Simulation summary

Compound	Symmetry	Functional	Remark	Magnetization M [μ_B/atom]
CaSmCoRuSi₂	P4/nmm, no. 129	r2SCAN meta-GGA	4f moments left out	0.21
FeS	Cmc21	r2SCAN+rVV10	-	0.00
Sr2YAlO5	Pbcn	r2SCAN meta-GGA	-	0.00
Ru₂VO₄F₂	Pbcn, no. 60	r2SCAN+U	the magnetic order is undecided	0.00
mu-phase W₆Co₇	-	r2SCAN meta-GGA	the magnetic order is undecided	0.46
ordered AgZr₀.₅Ti₀.₅NS	Pm, no. 6	r2SCANh	-	0.00
MgTe	P-3m1	r2SCAN+rVV10	-	0.00
Mg₂Ga₂PN₅	P2₁, no. 4	r2SCAN+rVV10	-	0.00
V₉Cr₃Cu₃Ga₄SiC₄	R3, no. 146	r2SCAN meta-GGA	-	0.00
Ca2HfMnC2N2	P63/mmc	r2SCAN meta-GGA	-	0.00
ZrNbMoS₅	Cm, no. 8	r2SCAN+rVV10	-	0.00
CuAu2GeP2	P-1	r2SCAN+rVV10	-	0.00
Ga₄Si	Pmma, no. 51	r2SCAN meta-GGA	-	0.00
TiCr₂Ir₃	Pmma, no. 51	r2SCAN meta-GGA	-	0.00
Fe2W2O9	C2/c	HSE06 hybrid DFT	-	0.00
Ga3Se4	Pnnm	r2SCAN+rVV10	-	0.00